First-principles data

crystal; space group; system; method; remark; result
Si (elemental silicon); Ia-3; +1.2% uniaxial strain parallel to [001]; modified Tersoff (force field); -; "strain energy -0.770 meV per atom; tension-positive uniaxial stress -0.477 GPa"
RuIrO4; Pmn21; +2.4% biaxial strain in the (001) plane; r²SCAN; -; "strain energy 12.33 meV per atom; direction-averaged in-plane stress σip (positive for tension) 7.902 GPa"
Nb5Te4; I4/m; +2% uniaxial strain parallel to [001]; r²SCAN; doubtful; strain energy 1.628 meV per atom
Hf8NiCo3; P4/mmm; +2.25% biaxial strain in the (001) plane; PET-OMat-S (machine-learned potential); -; "strain energy 9.804 meV per atom; direction-averaged in-plane stress σip (positive for tension) 4.064 GPa"
RhCo3Ag3Cu; P-4m2; -1.5% biaxial strain parallel to (110); SevenNet-l3i5 (machine-learned potential); -; "strain energy 4.226 meV per atom; direction-averaged in-plane stress σip (positive for tension) -3.149 GPa"
InMnVF6; P312; -1.2% uniaxial strain parallel to [11-20]; MACE-MPA-0 (machine-learned potential); -; "strain energy 0.332 meV per atom; tension-positive uniaxial stress -0.479 GPa"
Np; P4/nmm; +3.6% biaxial strain in the (001) plane; SevenNet-l3i5 (machine-learned potential); -; "strain energy 34.30 meV per atom; direction-averaged in-plane stress σip (positive for tension) 8.419 GPa"
Nb5Se4; I4/m; +1% biaxial strain parallel to (110); MACE-MPA-0 (machine-learned potential); -; "strain energy 2.296 meV per atom; direction-averaged in-plane stress σip (positive for tension) 1.903 GPa"